Computed values

1. Ruddlesden-Popper dibarium stannate (space group I4/mmm, #139), +2% [110] uniaxial strain, lateral dimensions fixed: PBEsol electron effective mass 0.38 mₑ
2. Al8P5As3 (space group Amm2, #38): mBJ (remark: doubtful) electron effective mass 0.36 mₑ
3. Mg2ZnCdO4 (space group C2/m): WC electron effective mass 0.24 mₑ
4. C2N4O4Se3 (space group C2/c, #15), in the C2N4O4S3 lattice: r2SCAN+D3(BJ) electron effective mass 1.90 mₑ
5. BaSrCa2Se8 (space group P422, #89): SCAN electron effective mass 0.44 mₑ
6. 2H-silver aluminium oxide, under +2.25% shear between [0001] and [11-20]: r2SCAN electron effective mass 0.52 mₑ
7. Ba3CaS4 (space group P4/mmm, #123): PBEsol electron effective mass 0.44 mₑ
8. Mg5BeS3Se3 (space group P3m1, #156): r2SCAN electron effective mass 0.25 mₑ
9. ScY2GaN4 (space group Cmmm, #65), in the ScIn2GaN4 lattice: LAK electron effective mass 0.29 mₑ
10. C2H2BClF3N (space group P-1, #2), P = 1 GPa: M06-SX (remark: doubtful) electron effective mass 5.55 mₑ
11. KLaS2 (space group R-3m): LDA electron effective mass 0.66 mₑ
12. β-tellurium(IV) oxide (space group Pbca, #61): r2SCAN+D3(BJ) electron effective mass 0.52 mₑ
13. MgZn3Se4 (space group P-43m, #215), in the MgZn3Po4 lattice: PBEsol electron effective mass 0.05 mₑ
14. Al7PSb6 (space group I-4m2, #119): SCAN electron effective mass 0.26 mₑ
15. Bi4SSeTe4 (space group Cm, #8): r2SCAN+rVV10 electron effective mass 0.17 mₑ
16. Mg2CdI6 (space group C2/m, #12), P = 2 GPa: rMS-RPBEl electron effective mass 0.71 mₑ
17. alpha-silver gallate, uniaxial [0001] strain of -0.8%: TASK electron effective mass 0.39 mₑ
18. TlNbOBr4 (space group C2, #5), +0.8% isotropic strain within the (010) plane: rev-vdW-DF2 (remark: doubtful: the k-points may have missed a band edge, or a crossing of bands) electron effective mass 0.84 mₑ
19. PbHfO3 (space group Ima2), +3% shear strain between [001] and [010]: PBEsol electron effective mass 0.44 mₑ
20. InAlS2 (space group Cm): PBEsol electron effective mass 0.21 mₑ
21. C2H6Se6 (space group P21/c, #14): r2SCAN+D3(BJ) electron effective mass 1.46 mₑ
22. K2PdSe2 (space group Cmc21, #36): LDA electron effective mass 0.60 mₑ
23. Li2HgSiSe4 (space group Aem2, #39): PBEsol+D3(BJ) electron effective mass 0.22 mₑ
24. MgBeZn3Se5 (space group Imm2, #44): PBEsol electron effective mass 0.14 mₑ
25. CsBiSSe (space group R3m, #160), +1.6% isotropic strain within the (0001) plane: TASK electron effective mass 0.28 mₑ
26. I2Br (space group C2, #5): r2SCAN+D3(BJ) electron effective mass 0.79 mₑ
27. C4H10N4O2 (space group P-1): HSE06+D3 electron effective mass 1.12 mₑ
28. KVN2 (space group Fd-3m, #227): LDA electron effective mass 0.19 mₑ
29. MgZn7O8 (space group Cm, #8), (100) in-plane biaxial strain of +1.6%, no out-of-plane cell relaxation: vdW-DF-C09 electron effective mass 0.17 mₑ
30. calcium disulphide (space group C2/c, #15): HSE06 (remark: doubtful) electron effective mass 0.34 mₑ
31. Zr3Pt4P4 (space group I-42m): r2SCAN+D3(BJ) electron effective mass 0.28 mₑ
32. YAgTe2 (space group C2/m, #12): LDA electron effective mass 0.67 mₑ